Simulation summary

formula	system	method	remark	result
Al(CH3CH(CH3)O)(C2H5) adsorbed on Al-terminated Al3Ti(110)	-	optB88-vdW//rev-vdW-DF2	the same calculation in rev-vdW-DF2 missed its lab check	formation energy (against Al(s), CH4(g), H2O(g) and H2(g)) 0.66 eV
substitutional F at the O site in a-InGaZnO with In:Ga:Zn = 1:1:4	O site, original bond lengths Ga–O 1.84 Å, Zn–O 1.99 and 2.25 Å, In–O 2.18 Å, EF at the CBM, referenced to ½F2 and ½O2	HSE06 (relaxed in HSE06)	a learned potential made the glass; not checked against measurements; one site in one model	formation energy (charge +1) -0.49 eV
Pt(acac) adsorbed on Si-terminated PtSi(011) (axes b < a < c)	acac: acetylacetonate	r2SCAN+rVV10//rev-vdW-DF2	the same calculation in rev-vdW-DF2 missed its lab check	formation energy (against Pt(s), CH4(g), H2O(g) and H2(g)) 3.74 eV
substitutional F at the O site in a-InGaZnO with In:Ga:Zn = 5:1:6	at an O site with original In–O bond lengths of 2.14, 2.20 and 2.21 Å, EF at the CBM, referenced to ½F2 and ½O2	r²SCAN	a learned potential made the glass; not checked against measurements; one site in one model; in a larger cell the conduction band may take its electrons; includes a lasting rearrangement of the glass	formation energy (charge -1) 0.08 eV
a-In-Ga-O (In:Ga = 3:1) containing an O_i defect	site relaxing to a peroxide at q = 0, d(O–In) = 2.12, 2.24 Å on the first O and 2.20, 2.28 Å on the second, EF = E_CBM, μ_O = ½E(O2)	HSE06	a learned potential made the glass; not checked against measurements, and a related check on crystals missed; a single hole may be bound too weakly; one site in one model	formation energy (charge -1) 0.89 eV
a-Ga-Zn-O (Ga:Zn = 1:1) containing an Cl_i defect	site that at charge -1 holds Cl as chloride bridging three Zn cations at 2.39, 2.46 and 2.75 Å, Fermi energy at the conduction band bottom, half of one Cl2 molecule as reference	r²SCAN	a learned potential made the glass; not checked against measurements; one site in one model	formation energy (charge -1) -0.87 eV
adsorbed CH3CHC on Al/Sc-terminated Al3Sc(111)	-	rev-vdW-DF2	this method missed its lab check	formation energy (against CH4(g) and H2(g)) 2.68 eV
CHCHCHC on Al-terminated gamma-TiAl(110)	-	RPBE//rev-vdW-DF2	the same calculation in rev-vdW-DF2 missed its lab check	formation energy (against CH4(g) and H2(g)) 5.20 eV
Cl on O's site in amorphous In-Ga-Zn oxide (In:Ga:Zn = 2:1:1)	at an O site originally bonded to In at 2.02 Å, In at 2.06 Å, In at 2.12 Å, Fermi level at the conduction band minimum, against ½Cl2 and ½O2	DD-PBE0	a learned potential made the glass; not checked against measurements; one site in one model; the ion has left its site, so it's more like an interstitial near a neutral vacancy	formation energy (charge -1) 2.31 eV
one added water molecule (whole or as two hydroxyls) in amorphous In-Ga oxide (In:Ga = 1:2)	at a site beside a void where it rests at charge 0 as two hydroxyls, with O bonded to Ga at 1.86 Å, Ga at 2.09 Å, and O bonded to Ga at 1.89 Å, Ga at 2.07 Å, Fermi level at the conduction band minimum, against water vapour	DD-PBE0	a learned potential made the glass; not checked against measurements, and a related check on crystals missed; without dispersion; one site in one model	formation energy (charge 0) -0.93 eV
F at an interstitial site in amorphous InGaZnO4 formed by cooling at 270 K/ps	site of a three-coordinate fluoride anion at charge -1, F bound to two In atoms at 2.09 and 2.35 Å and one Zn at 2.14 Å, Fermi energy at the conduction band edge, with respect to ½F2	HISS	a learned potential made the glass; not checked against measurements; one site in one model	formation energy (charge -1) -3.49 eV
single H2O inserted into amorphous In-Ga-Zn oxide (1:1:2 cation ratio) as an intact molecule or an OH pair	at a site beside a void where it rests at charge 0 as two hydroxyls, with O bonded to Zn at 1.92 Å, Zn at 2.08 Å, In at 2.35 Å, and O bonded to Ga at 1.83 Å, Zn at 1.97 Å, Fermi level at the conduction band minimum, against water vapour	HSE06 (relaxed in HSE06)	a learned potential made the glass; not checked against measurements, and a related check on crystals missed; without dispersion; one site in one model	formation energy (charge 0) -1.42 eV
CH2CHCH2 adsorbed on Si-terminated CoSi2(111) with 16.1 × 10¹⁴ atoms/cm² of predeposited Si	simulation cell of 1.12 nm² in the surface plane	rev-vdW-DF2	this method missed its lab check on clean surfaces	formation energy (against CH4(g) and H2(g)) 2.00 eV; change in adsorption energy from the clean surface (positive if weaker) -0.44 eV
O-vacancy defect near the interface of an amorphous Al2O3 film on amorphous In3GaZn2O8	d = 2.6 Å from interface 1 into a-In3GaZn2O8, first shell 3 In / 1 Zn, EF = EV (a-In3GaZn2O8), μ ref. O2 molecule	r²SCAN	one site in one model; not checked against measurements	formation energy (charge 0) 3.55 eV
tailed-C7 adsorbed on Rh(111)	tailed-C7: a ring of six bare carbon atoms with a seventh on it	r2SCAN+rVV10//rev-vdW-DF2	the same calculation in rev-vdW-DF2 missed its lab check; the slab's lower magnetic state isn't used	formation energy (against CH4(g) and H2(g)) 14.13 eV
substitutional F at the O site in a-InGaZnO with In:Ga:Zn = 2:2:1	at an O site originally bonded to In at 2.12 Å, Zn at 2.13 Å, In at 2.19 Å, In at 2.25 Å, Fermi level at the conduction band minimum, against ½F2 and ½O2	r²SCAN	a learned potential made the glass; not checked against measurements; one site in one model	formation energy (charge +1) -1.70 eV